First-principles data

compound & symmetry & case & method & remark & result \\
\hline
gaseous CoCl(PMe3) & - & name: chloro(trimethylphosphine)cobalt & ωB97M-V//ωB97X-D3(BJ) & not checked against measurements & adiabatic ionization energy (AIE) 7.06 eV \\
amorphous indium gallium zinc oxide with an atomic ratio of In:Ga:Zn = 1:2:1 & - & O atom (neighbours Zn at 1.98 Å (which has 5 O), Ga at 2.01 Å (5 O), In at 2.18 Å (5 O), In at 2.25 Å (5 O); 2.79 Å from the defect) at an O vacancy (charge +2; the missing O was bonded to 3 In; nearest metals In at 2.3 Å, In at 2.5 Å, In at 2.7 Å, Ga at 3.3 Å and Ga at 3.9 Å) & r2SCAN with a full core hole & such values missed their lab check; a learned potential made the glass & shift in the O K-edge absorption threshold with respect to the same atom without the defect -0.53 eV; O K-edge XAS centroid shift vs. the same atom in the defect-free structure -0.18 eV \\
beta-Si3N4 & P63/m & vacancy of N next to a vacancy of Si, charge 0, spin 1/2, on the N site with 3 Si at a mean 1.73 Å, about Cs symmetry, nucleus: Si with 4 N at 1.63 to 1.77 Å, 4.28 Å from the atom with the most spin, mean of 2 alike & DD-PBE0 on HSE06 geometries & the isotropic part lacks core polarization & Fermi-contact hyperfine coupling a for silicon-29 1.59 MHz; b(²⁹Si) (A∥ = a + 2b) -0.41 MHz \\
(001)-oriented monoclinic HfO2 after surface hydroxylation (7.6 × 10¹⁴ OH/cm² in bridging sites) & - & Sn atom (in C6H18N3Sn; bonded to 3 N, and to 3 O of the surface) of the adsorbed product of the step O-H* + Sn(NMe2)4 → O-Sn(NMe2)3* + HNMe2, coverage 0.95 per nm² & HSE06 ΔSCF on r2SCAN+rVV10 geometries & not checked against measurements; the product may have lower forms & core-level Sn 3d5/2 binding-energy shift (relative to Sn bonded to 4 N in gaseous Sn(NMe2)4) -0.37 eV \\
clean Mo(110) surface & - & surface Mo atom (bonded to H and 10 Mo; level with the adsorbate-free surface's top heavy atom; one of 4 alike) beside reacted H2Se (split into Se (on Mo) and 2 × H (on Mo)), coverage 0.89 per nm² & r2SCAN on r2SCAN+rVV10 geometries & other products may be lower & ground-state q_Bader(Mo) 0.13 e; Bader charge of Mo with the core hole (hole charge included) -0.32 e; initial-state Mo 3d5/2 CLS range over like atoms (max − min) 0.05 eV \\
breaking of the silicon–silicon bond in Si(GeH3)(SiH3)(OH)-SiH3 (a molecular model of SiGe) by reaction with liquid water & - & 3 further explicit waters, in pure water, direct path with no adduct & PBE0-D3(BJ)/SMD//B3LYP-D4 & this method missed its lab check; the change with temperature is unreliable & log10 of the Eyring rate constant per bond (s⁻¹) in pure water at 80 °C -4.7; log10 of the Eyring rate constant per bond (s⁻¹) in pure water at 160 °C -3.0 \\
m-ZrO2 & - & zinc at the zirconium position, charge -2, no free-carrier scattering, 1e20 defects/cm³, axes a < b < c & HSE06 (partly with r2SCAN force constants) + T-matrix and Boltzmann transport & the same calculation in r2SCAN missed its lab check on dopants that give free carriers; the defect's scattering is probably a little low; the host's anharmonic force constants fit less well than usual & κ_L along a at 300 K 8.54 W m⁻¹ K⁻¹; lattice thermal conductivity along the b axis at 300 K 10.1 W m⁻¹ K⁻¹; phonon thermal conductivity normal to the (001) plane at 300 K 7.67 W m⁻¹ K⁻¹ \\
H-passivated Si(001)-(2×1) with a single P atom in the closest equivalent top-layer position that has no bond to the reaction site & - & reaction H* + H* → H2(g) (recombinative desorption) at neighbouring atoms of two dimers in one row (Si-H and Si-H), no H on P, 2.36 nm² cell & transition-state theory on rev-vdW-DF2//r2SCAN+rVV10 & r2SCAN+rVV10 missed its lab check on barriers & log10[k(400 °C)/s⁻¹] -1.3; log10[k(600 °C)/s⁻¹] 2.2; log10[k(800 °C)/s⁻¹] 4.4; log10[k(1000 °C)/s⁻¹] 6.0 \\
InGaZnO4 (amorphous, quench rate = 270 K/ps) & - & Ga atom (neighbours O at 1.83, 1.88 and 1.96 Å; H at 1.52 Å; nearest metal In at 3.08 Å; 1.52 Å from the defect) at an O vacancy holding two H (charge 0; as two H on metals; the missing O was bonded to 2 In and 1 Ga; nearest metals Ga at 1.8 Å, In at 2.3 Å, Zn at 2.8 Å, In at 2.9 Å and Zn at 3.5 Å) & LAK on r2SCAN geometries & such values missed their lab check; a learned potential made the glass; includes a lasting rearrangement of the glass & gallium-71 quadrupolar coupling C_Q -40.2 MHz; EFG asymmetry parameter η 0.66 \\
YAG (Y3Al5O12) & Ia-3d & In on Al's site, on the 16a site with 6 O neighbours at a mean 1.92 Å & r2SCAN & - & minimum In–O interatomic distance in charge state 0 2.12 angstrom; off-center displacement of In (charge state 0) 0.00 angstrom \\
amorphous Si2N2O with surface NH2 (1.7 nm⁻²), OH (3.4 nm⁻²) and NH (3.4 nm⁻²) & - & band of the symmetric Si-N stretch of NH bonded to two Si (one mode per cell), 1.2 nm² cell & r2SCAN+rVV10 & not checked against measurements; one small patch, and a learned potential made the glass; less sure, as it couples to atoms that were held & I_IR per cell (E ⊥ surface) 9.9 km/mol \\
amorphous ternary oxide containing indium and gallium in a mole ratio of 3 to 1 & - & O atom (bonded to 1 In and 2 Ga; 2.62 Å from the defect) at interstitial H (charge -1; as H on metal; nearest metals In at 1.8 Å, In at 2.0 Å, Ga at 3.3 Å, Ga at 3.4 Å and Ga at 3.5 Å) & LAK on r2SCAN geometries & such values missed their lab check; a learned potential made the glass; usually not the lowest form at this charge; includes a lasting rearrangement of the glass & C_Q(¹⁷O) 4.20 MHz \\
amorphous SiO2 after drying, with 1.4 free OH/nm² and exposed, strained Si centers & - & C atom (in C5H9O2; bonded to 4 C) of reacted tBuCOOH (split into C5H9O2 (on Si) and H (on O)), coverage 0.69 per nm² & HSE06 ΔSCF on r2SCAN+rVV10 geometries & not checked against measurements; one small patch, and a learned potential made the glass; the surface is metastable, as it has a lower form; other products may be lower & core-level C 1s binding-energy shift (relative to C bonded to 4 C in gaseous tBuCOOH) 0.07 eV \\
gaseous TaF4(OiPr) & - & name: tetrafluoro(isopropoxo)tantalum & binary-encounter-Bethe (BEB) theory on Hartree-Fock orbitals with an ωB97M-V threshold & not checked against measurements; Hartree-Fock's electronic state may differ from DFT's & total electron impact ionisation cross-section at 12 eV 0.0176 Å²; total electron impact ionisation cross-section at 15 eV 0.464 Å²; total electron impact ionisation cross-section at 20 eV 2.48 Å²; total electron impact ionisation cross-section at 30 eV 7.44 Å²; total electron impact ionisation cross-section at 50 eV 12.6 Å²; total electron impact ionisation cross-section at 70 eV 14.6 Å² \\
ZrO2 (polar orthorhombic Pca2₁) doped with In on 6.25% of the cation sublattice and charge-balanced by vacancies on 1.56% of O sites & - & (111) film at -2% biaxial strain, one quasi-random Zr30In2O63 cell, single domain, axis 1 the long one and 3 along the polarization as counted from fluorite & r2SCAN+rVV10 & - & frozen-ion piezoelectric stress coefficient e33 0.62 C/m²; e33^int -2.51 C/m²; unrelaxed-ion elastic constant C33 443 GPa \\
0.25 ML O(hcp)/Ru(0001)-(2×2) & - & In atom (bonded to 3 Cl, and to 3 Ru of the surface) of intact adsorbed InCl3, coverage 0.99 per nm² & RPBE ΔSCF on r2SCAN+rVV10 geometries & its lab check passed, but had no case like this; partly dissociated, with a bond stretched by over 18%; its calibration, in a metal, may not carry over; at best metastable, as a reacted form is lower & BE(In 3d5/2) relative to the Fermi edge with single-line experimental calibration 444.17 eV \\
Ru(CH3CH(CH2)CH3)Cl(CO)3* → RuCl(CO)3* + CH3CH(CH2)CH3* on the Al-terminated RuAl(100) surface & - & - & harmonic transition-state theory on RPBE//rev-vdW-DF2 & - & log10 of the forward rate constant in s⁻¹ at 200 °C 8.0; log10 of the forward rate constant in s⁻¹ at 300 °C 9.0; log10 of the forward rate constant in s⁻¹ at 400 °C 9.7; log10 of the backward rate constant in site⁻¹ s⁻¹ at 300 °C and unit coverages 2.0 \\
*CH2CHC(O)CHCHCHCH + *O → *CH2CHC(O)CHCHCHC + *OH on Ni(111) & - & - & r2SCAN+rVV10//rev-vdW-DF2 & the same calculation in rev-vdW-DF2 missed its lab check; close to its periodic image, so may depend on the cell's size & activation energy relative to the separately adsorbed reactants 1.22 eV \\
electron-impact cracking of SnHF2 gas to SnF2⁺ + H + 2e⁻ & - & - & PBE0-D3(BJ)//ωB97X-D3(BJ) & not checked against measurements & thermochemical reaction threshold ΔE(0 K) 11.77 eV \\
a free-standing (11-20) film of 10 cation layers cut from wurtzite (P63mc) ZnO & - & with 3 H2O taken up on each face per 29 Å² cell & one-shot HSE06 on r2SCAN+rVV10 orbitals and geometries & not checked against measurements & excess energy over bulk wurtzite (space group P63mc) and isolated H2O at 0 K -74.1 meV per cation \\
gaseous CCl2 & - & name: dichloromethylene & ωB97X-D3(BJ) & - & Hirshfeld charge on C -0.07 e; per-atom Cl Hirshfeld charge 0.03 e \\
the gas-phase dissociative electron attachment e⁻ + InBr3(OMe2) → InBr2(OMe2)⁻ + Br & - & - & r2SCAN-D4//ωB97X-D3(BJ) & not checked against measurements & thermochemical reaction threshold ΔE(0 K) 0.60 eV \\
reaction Rh(CH2CHCHCH2)Cp(g) + 1/4 CH3OH(g) → Rh(s) + CpH(g) + CH2CHCHCH2(g) + 1/4 CO(g) & - & - & RPBE//rev-vdW-DF2 & this method missed its lab check, putting depositions too far uphill & electronic energy change of the reaction, ΔE 0.15 eV; reaction Gibbs energy at 200 °C with all gaseous species at partial pressures of 1 bar -0.78 eV; reaction Gibbs energy at 300 °C with all gaseous species at partial pressures of 1 bar -0.96 eV; reaction Gibbs energy at 400 °C with all gaseous species at partial pressures of 1 bar -1.14 eV \\
TiN(111) with a complete O monolayer at the would-be N positions and 1/3 ML of H bound to O & - & C atom (bonded to 3 H and Al; one of 2 alike) of intact adsorbed AlMe2Cl, coverage 1.08 per nm² & RPBE ΔSCF on r2SCAN+rVV10 geometries & not checked against measurements; an idealized termination; the hole is probably overscreened in this small cell & ΔBE(C 1s) vs. C bonded to 3 H and Al in AlMe2Cl(g) (adsorbate-free surface work function added) -2.71 eV \\
Dy2O3 & Ia-3 & interstitial P & HSE06 & a lower state may be missing; this method missed its lab check & highest stable charge state 5 e; lowest stable charge state -3 e \\
cubic diamond (C) & - & substitutional vanadium atom, charge -1, 2 unpaired electrons & PBEsol & from a small supercell, whose images affect the defect strongly & on-site IFC of V (isotropic) 36.4 eV/Å² \\
aqueous conversion of [TiO(C2H3O2)(H2O)4]⁺ (distorted pentagonal bipyramidal, singlet, ligand bound by 2 carboxyl O) to [Ti(C2H3O2)(OH)2(H2O)2]⁺ (octahedral, singlet, ligand bound by 2 carboxyl O) & - & balanced by liquid water; ligand, in any protonation state: acetate & r2SCAN-D4/SMD//B3LYP-D4 with no outer waters & not checked against measurements & standard ΔG at 25 °C -4.4 kJ mol⁻¹ \\
an isolated pair of neutral Be and Cs atoms & - & lowest electronic state found, positive if the Cs end is positive & scalar-relativistic r2SCAN & - & dipole moment at R = 0.125 Å 2.19 D; dipole moment at R = 0.15 Å 2.46 D; dipole moment at R = 0.2 Å 2.40 D; dipole moment at R = 0.25 Å 2.40 D; dipole moment at R = 0.3 Å 2.63 D; dipole moment at R = 0.35 Å 2.70 D \\
the reaction SiClOCH(CH3)2* → SiOCH(CH3)2* + Cl* on Si-terminated C54-TiSi2(111) & - & - & rev-vdW-DF2 & this method missed its lab check & transition-state energy relative to the adsorbed reactant 0.56 eV \\
second transition state in the aqueous cleavage of the Si-O bond of Si(CH3)(OH)2-OSiH3 (a cluster model of a low-k organosilicate) by H2SO4 & - & 3 further explicit waters, etchant at 1 mol/L, its parts already together, associative path; at this point: Si-O breaks and H transfer & ωB97M-V/SMD//B3LYP-D4 & - & Si–O(leaving group) Wiberg bond index 0.45; IAO atomic charge at the Si centre 1.76 e; IAO charge q(O) of the leaving atom -0.92 e \\
silylation channel of the gas-phase ZnCl2 + Si2H6 reaction leading to Zn(SiH3)Cl + SiH3Cl & - & - & transition-state theory with Eckart tunneling on r2SCAN-D4//ωB97X-D3(BJ) & not checked against measurements & log10 of the high-pressure-limit rate constant (cm³ molecule⁻¹ s⁻¹) at 100 °C -27.7; log10 of the high-pressure-limit rate constant (cm³ molecule⁻¹ s⁻¹) at 200 °C -24.6; log10 of the high-pressure-limit rate constant (cm³ molecule⁻¹ s⁻¹) at 300 °C -22.6; log10 of the high-pressure-limit rate constant (cm³ molecule⁻¹ s⁻¹) at 400 °C -21.1 \\
bare W(110) & - & N atom (bonded to 2 C, and to W of the surface) of intact adsorbed 1,2,4-triazole, coverage 0.88 per nm² & r2SCAN+rVV10 & - & N-C bond length (min) 1.37 angstrom; maximum N–C bond length 1.43 angstrom; d(N–W_surf) 2.11 angstrom; z coordinate relative to the highest non-hydrogen atom of the slab without adsorbate 2.2 angstrom \\